{"formula": "α-cristobalite SiO2(101) with 4.9 Si-CH3 per nm²", "case": "surface Si atom (bonded to 3 O, and to O of the adsorbate; 2.3 Å below the adsorbate-free surface's top heavy atom) beside reacted CO2 (turned into C2H3O2 (with CH3 from the slab, on Si)), coverage 0.61 per nm²", "xc": "r2SCAN on r2SCAN+rVV10 geometries", "remark": "other products may be lower", "Bader charge on Si in the ground state [e]": 3.23, "Q_Bader of Si (final state, incl. core-hole charge) [e]": 3.49}
{"formula": "4H-SiC", "sg": "P63mc", "case": "vacancy of Si, 4H polytype, charge -4, on the Si site with 4 C at 1.88 to 1.89 Å, atom: Si with 4 C at 1.77 to 1.92 Å, 3.0 Å from the defect", "xc": "DFT (r2SCAN)", "ground-state Bader charge of Si [e]": 2.73, "change in Si Bader charge relative to the perfect crystal [e]": 0.00}
{"formula": "bare NiSi (010) substrate (Pnma axes, b < a, c)", "case": "surface Si atom (bonded to 4 Ni and Si, and to C of the adsorbate; 0.2 Å above the adsorbate-free surface's top heavy atom; one of 2 alike) beside reacted GaEt3 (split into C2H5Ga (on Ni) and 2 × C2H5 (on Si)), at a coverage of 0.89/nm²", "xc": "r2SCAN on r2SCAN+rVV10 geometries", "remark": "the thin slab distorts; the surface is metastable, as it has a lower form; other products may be lower", "Bader charge on Si in the ground state [e]": 0.92, "Q_Bader of Si (final state, incl. core-hole charge) [e]": -0.05, "highest minus lowest initial-state Si 2p3/2 core-level shift (CLS) among like atoms [eV]": 0.11}
{"formula": "pristine (0001) facet of β-phase Si3N4", "case": "surface Si atom (bonded to 3 N, and to Cl of the adsorbate; 0.3 Å below the adsorbate-free surface's top heavy atom; one of 3 alike) beside intact adsorbed ZrCl4, at a coverage of 0.67/nm²", "xc": "r2SCAN on r2SCAN+rVV10 geometries", "remark": "the surface is metastable, as it has a lower form", "Bader charge on Si in the ground state [e]": 3.02, "Q_Bader of Si (final state, incl. core-hole charge) [e]": 2.83}